Simulation summary

Compound  Space group  Case  Functional  Remark  Result
Ta$_{2}$Nb$_{2}$AsP$_{3}$  Cm  (010) in-plane biaxial strain of +2.4%  PET-MAD-S 1.6 (machine-learned potential)  -  atomic volume 17 A^3/atom
AlCu  P4/mmm  (001) in-plane biaxial strain of +2.25%  vdW-DF-cx  -  D(E) averaged from about 0.2 eV below to about 0.2 eV above E$_{F}$ 0.314 states/eV per atom; Fermi-surface average of v$_{F}$ 9.448 10⁵ m/s; mean in-plane normal stress in the tension-positive convention 3.143 GPa
MoS$_{2}$  -  2D sheet, uniaxially strained by -2% along a shortest lattice vector  REBO (force field)  without LO-TO splitting  highest Γ-point phonon frequency 504 cm-1
InOH  Fddd  -  r2SCAN+D3(BJ)-ATM  -  atomic volume 12 A^3/atom
TaNbAsP  Imm2  (010) in-plane biaxial strain of -1.2%  PET-OMAD-S (machine-learned potential)  -  atomic volume 16 A^3/atom
Sc$_{2}$Zn$_{2}$CP$_{2}$  P-6m2  -  PBE  -  Fermi-level density of states 0.197 states/eV per atom
Ta$_{5}$VC$_{2}$N$_{4}$  Cm  -  PBE  -  D(E) averaged from about 0.4 eV below to about 0.4 eV above E$_{F}$ 0.236 states/eV per atom
TiCd  P4/nmm  -  PBE  doubtful: it includes the strain energy of another functional's geometry  formation energy from the elements -0.1 eV atom⁻¹
Ga$_{2}$AlPSb$_{2}$  P3m1  -  r2SCAN  -  formation energy from the elements -0.3 eV atom⁻¹
MnNiP  P-62m  (0001)-plane biaxial strain: +3%, cell clamped out of plane  RPBE  -  net magnetization 0.8 μB per atom
GeSi$_{4}$C$_{5}$  R3m  at the lattice parameters of SnSi$_{4}$C$_{5}$  GFN1-xTB (tight binding)  -  computed minimum vertical band gap 3.325 eV
CaCdCl$_{4}$  -  2D sheet, in-plane uniaxial ε = +3%, ⊥ shortest lattice translation, other dimensions kept constant  HSE06  -  computed minimum vertical band gap 5.462 eV